First-principles data

Within PBEsol, Pb₄CdS₃Se₂ in I4/mmm (uniaxial strain ε = -2.4% along [001]) (remark: doubtful: the gap is so narrow that the bands may be inverted) is found to have a hole effective mass (harmonic mean over directions) of 0.183 m_0. Within rVV10, P in R-3m is found to have a hole effective mass (harmonic mean over directions) of 1.417 m_0. Experiment gives P (black phosphorus, orthorhombic, Cmce) a hole mass of 0.238 m_e (single crystal, cyclotron mass in the a-c plane, field along b). C₂H₁₀N₂O₅ in P2₁2₁2 (under 8 GPa pressure) was studied in HSE06+D3(BJ) (remark: doubtful), where its hole effective mass (harmonic mean over directions) equals 2.955 m_0. Within r2SCAN+rVV10, carbon ditelluride in P4₂/mnm (under 2 GPa pressure) (remark: doubtful) is found to have a hole effective mass (harmonic mean over directions) of 0.347 m_0. C2H7N3O2 in P-1 (+2.4% biaxial strain in the (010) plane, other dimensions held) was studied in rVV10 (remark: doubtful), where its hole effective mass (harmonic mean over directions) equals 4.506 m_0. C2H2N6O4 in P21/c was studied in r2SCAN+D3(BJ) (remark: doubtful), where its hole effective mass (harmonic mean over directions) equals 6.024 m_0. C₆H₈Cl₂N₂Pd in P2/c was studied in r2SCAN+rVV10, where its hole effective mass (harmonic mean over directions) equals 1.133 m_0. Within rev-vdW-DF2, In4Ga2Se5S in P3m1 (at 4 GPa) is found to have a hole effective mass (harmonic mean over directions) of 0.199 m_0. Ga₄Al₃As₇ in R3 was studied in PBEsol, where its hole effective mass (harmonic mean over directions) equals 0.146 m_0. lead orthogermanate in I4/mmm (under 16 GPa pressure) was studied in PBEsol, where its hole effective mass (harmonic mean over directions) equals 0.522 m_0. tetradymite-type Bi₂Se₂Te was studied in vdW-DF-cx, where its hole effective mass (harmonic mean over directions) equals 0.429 m_0. Ba₂La₂O₅ in P4/mmm (lattice parameters set to Ba₂Y₂O₅ values) was studied in HSE06 (remark: doubtful), where its hole effective mass (harmonic mean over directions) equals 1.060 m_0. Within mTASK, LiCd₂GaTe₄ in I4̄2m (lattice parameters set to LiCd₂InTe₄ values) is found to have a hole effective mass (harmonic mean over directions) of 0.374 m_0. Within rev-vdW-DF2, trigonal Ge₂Bi₂Te₅ is found to have a hole effective mass (harmonic mean over directions) of 0.088 m_0. Within r²SCAN, Na₂ZnSnSe₄ in I4̄2m (under 1 GPa pressure) is found to have a hole effective mass (harmonic mean over directions) of 0.628 m_0. Within r²SCAN, Mg3S2Se in R3m is found to have a hole effective mass (harmonic mean over directions) of 0.731 m_0. Within PBEsol, Li₂SrGeSe₄ in I4̄2m is found to have a hole effective mass (harmonic mean over directions) of 0.577 m_0 and a median optical transition energy of 5.138 eV. wurtzite-derived Mg₂PN₃ ((100) in-plane biaxial strain of +2.4%) was studied in SCAN, where its hole effective mass (harmonic mean over directions) equals 1.198 m_0. YScIn₂N₄ in I4̄m2 (lattice parameters set to YScGa₂N₄ values) was studied in r²SCAN, where its hole effective mass (harmonic mean over directions) equals 0.787 m_0 and its median optical transition energy equals 6.358 eV. Zn₃InAlSe₆ in R3 ((0001) in-plane biaxial strain of +1.5%) was studied in r²SCAN, where its hole effective mass (harmonic mean over directions) equals 0.495 m_0, its median optical transition energy equals 5.701 eV, its E_strain equals 3.055 meV atom⁻¹ and its average in-plane stress (tensile positive) equals 1.363 GPa. Pb3Cd2Se5 in R-3m (+2% uniaxial strain along [11-20], other dimensions held) was studied in r²SCAN, where its hole effective mass (harmonic mean over directions) equals 0.295 m_0, its E_strain equals 2.555 meV atom⁻¹ and its applied uniaxial stress (σ > 0 for tension) equals 1.658 GPa. Within PBEsol, CsNa₂SbSe₄ in I4̄2m (uniaxial strain ε = +1.6% along [100]) is found to have a hole effective mass (harmonic mean over directions) of 1.936 m_0, an E_strain of 0.718 meV atom⁻¹ and an applied uniaxial stress (σ > 0 for tension) of 0.432 GPa. Be₄HgTe₅ in I4̄m2 was studied in r²SCAN, where its hole effective mass (harmonic mean over directions) equals 0.330 m_0 and its median optical transition energy equals 5.249 eV. Within PBEsol, Mg₂CdZn₄O₇ in R3m is found to have a hole effective mass (harmonic mean over directions) of 0.526 m_0. Within r2SCAN+rVV10, SrLiAs in P6₃/mmc is found to have a hole effective mass (harmonic mean over directions) of 0.281 m_0. Within PBEsol, Pb3HfTiMnO9 in P3m1 is found to have a hole effective mass (harmonic mean over directions) of 1.044 m_0 and a largest atomic spin magnetic moment of 2.611 μB. tellurium(IV) oxide in C2/c (applied [100]–[010] shear of +3%) was studied in r2SCAN+rVV10, where its hole effective mass (harmonic mean over directions) equals 0.965 m_0, its E_strain equals 0.797 meV atom⁻¹ and its shear stress component equals 0.549 GPa. Within PBEsol, CsNaTlBi in R3m (remark: doubtful: the gap is so narrow that the bands may be inverted) is found to have a hole effective mass (harmonic mean over directions) of 0.319 m_0. Rb₂SCl₄Br₂ in I4/mmm was studied in r²SCAN, where its hole effective mass (harmonic mean over directions) equals 1.484 m_0. Within PBEsol, 9R-barium metasilicate ((0001) in-plane biaxial strain of +0.75%) is found to have a hole effective mass (harmonic mean over directions) of 1.785 m_0, an E_strain of 1.216 meV atom⁻¹ and an average in-plane stress (tensile positive) of 2.591 GPa. monoclinic gallium sesquiselenide (applied [100]–[010] shear of +1.8%) was studied in PBEsol, where its hole effective mass (harmonic mean over directions) equals 0.280 m_0, its E_strain equals 0.617 meV atom⁻¹ and its shear stress component equals 0.449 GPa. Within r²SCAN, Ge₄SO₇ in R3 (remark: doubtful) is found to have a hole effective mass (harmonic mean over directions) of 1.414 m_0.